Simulation summary

Calculations on MgNb2S4 (Imm2) (at 4 GPa) with SG4 yield a modulus of rigidity (Hill average) of 33.84 GPa, a Hill-averaged Young's modulus of 92.29 GPa, a Poisson's ratio (Voigt–Reuss–Hill average) of 0.364, an isotropic aggregate V$_{P}$ of 5.819 km/s and a S-wave velocity of the polycrystalline material of 2.694 km/s. Calculations on C$_{28}$H$_{12}$F$_{4}$N$_{4}$O$_{2}$S$_{2}$ (P$\bar{1}$, No. 2) (pressure: 4 GPa) with HSEsol yield a theoretical band-gap energy of 0.76 eV. With MACE-MPA-0 (machine-learned potential), we obtain for NpLi$_{3}$S$_{4}$ (Fmmm, No. 69) a formation energy from the elements of -1.26 eV/atom. Calculations on Na$_{3}$K$_{2}$Br$_{5}$ (C2/m, No. 12) with WC yield a m$_{e}$* of 0.35 m₀. With HSE06, we obtain for NiCoZr$_{4}$ (I422, No. 97) a DOS within ~0.2 eV of E$_{F}$ of 0.790 states/eV per atom, a C11 of 160.8 GPa, a C12 of 163.2 GPa, a C13 of 72.79 GPa, a C33 of 135.7 GPa and a C44 of 25.83 GPa. Calculations on PdSn3P4 (Pc) with HSE06 (remark: doubtful: it includes the strain energy of another functional's geometry) yield a formation energy from the elements of -0.05 eV/atom. Calculations on Cd4SnSe5 (I4/mmm) with HSE06 yield a theoretical band-gap energy of 0.00 eV. With PBEsol, we obtain for Zr$_{2}$HfInN$_{4}$ (P2/m, No. 10) a min. optical phonon freq. at Γ (imag. as negative) of 99.11 1/cm. With PBEsol, we obtain for IrKSe$_{2}$ (R$\bar{3}$m, No. 166) (remark: doubtful) a direction-averaged optical dielectric constant of 10.81 and a zero-frequency electronic refractive index (directional average) of 3.288. Calculations on B2 MnNi ((001)-plane biaxial strain: +1%, cell clamped out of plane) with HSE06 yield a net magnetization of 2.50 Bohr magnetons per atom. Calculations on Na2ZnBr2I2 (P1) (on the lattice of Ag2ZnBr2I2) with HSE06 yield a theoretical band-gap energy of 4.41 eV. With HSE06, we obtain for Mg2Hg3Te5 (I-4m2) (+0.8% biaxial strain in the (001) plane) a theoretical band-gap energy of 1.05 eV.